DFT results

1. K2Pb(OH)6 (space group R-3): r2SCAN gap slope with pressure 26.4 meV/GPa, computed gap slope with log volume -0.97 eV, computed least direct gap slope with log volume -0.97 eV, hydrostatic bulk modulus 36.8 GPa
2. Ba<sub>2</sub>CoF<sub>6</sub> (space group #2): r2SCAN+U gap slope with pressure -12.7 meV/GPa, computed gap slope with log volume 0.89 eV, computed least direct gap slope with log volume 0.90 eV, log moment slope with log volume 0.02, hydrostatic bulk modulus 70.0 GPa